DFT results

HSE06 on r2SCAN geometries gives an O atom (bonded to 2 In, 1 Ga and 1 Zn; 2.68 Å from the defect) at an O vacancy (charge +2; the missing O was bonded to 1 In and 2 Ga; nearest metals In at 2.1 Å, Ga at 2.6 Å, Ga at 2.7 Å, Zn at 3.2 Å and In at 3.3 Å) in amorphous mixed oxide of indium, gallium and zinc in the atomic proportions 2:1:1 (remark: such values missed their lab check; a learned potential made the glass) a quadrupole coupling C_Q of ¹⁷O of -2.80 MHz.